Calculated properties

compound & space group & functional & result \\
\hline
CaLaFeSnO$_6$ & Pc, no. 7 & r²SCAN+U and HSE06 & stiffness coefficient c$_{46}$ 3.8 GPa \\
titanium vanadium oxide TiV$_3$O$_9$ & Cc, no. 9 & r²SCAN+U and HSE06 & stiffness coefficient c$_{11}$ 67.3 GPa; stiffness coefficient c$_{12}$ 28.0 GPa; stiffness coefficient c$_{13}$ 11.6 GPa; stiffness coefficient c$_{22}$ 93.5 GPa; stiffness coefficient c$_{23}$ 36.9 GPa; stiffness coefficient c$_{33}$ 73.9 GPa \\
SiP$_2$Se$_6$ & R3, no. 146 & r²SCAN+rVV10 and r²SCAN & stiffness coefficient c$_{15}$ 1.9 GPa \\
mercury phosphide HgP$_2$ & Pna2$_1$, no. 33 & DFT (r2SCAN) & stiffness coefficient c$_{11}$ 110 GPa; stiffness coefficient c$_{12}$ 48.9 GPa; stiffness coefficient c$_{13}$ 44.9 GPa; stiffness coefficient c$_{22}$ 88.0 GPa; stiffness coefficient c$_{23}$ 44.5 GPa; stiffness coefficient c$_{33}$ 93.5 GPa \\
Bi$_3$TiSbO$_9$ & P2$_1$, no. 4 & DFT (r2SCAN) & stiffness coefficient c$_{46}$ 3.0 GPa \\
MnCrTi(PO$_4$)$_3$ & R3c, no. 161 & r²SCAN+U and HSE06 & stiffness coefficient c$_{11}$ 250 GPa; stiffness coefficient c$_{12}$ 112 GPa; stiffness coefficient c$_{13}$ 96.5 GPa; stiffness coefficient c$_{33}$ 217 GPa; stiffness coefficient c$_{44}$ 64.6 GPa; stiffness coefficient c$_{14}$ -3.6 GPa \\
barium ruthenium oxide Ba$_5$Ru$_2$O$_{10}$ & C222$_1$, no. 20 & r²SCAN and HSE06 & stiffness coefficient c$_{11}$ 120 GPa; stiffness coefficient c$_{12}$ 53.8 GPa; stiffness coefficient c$_{13}$ 61.1 GPa; stiffness coefficient c$_{22}$ 113 GPa; stiffness coefficient c$_{23}$ 60.3 GPa; stiffness coefficient c$_{33}$ 214 GPa \\
ordered SnSe$_{0.5}$S$_{0.5}$ & Pmc2$_1$, no. 26 & r²SCAN+rVV10 and r²SCAN & stiffness coefficient c$_{44}$ 22.5 GPa; stiffness coefficient c$_{55}$ 22.6 GPa; stiffness coefficient c$_{66}$ 36.3 GPa \\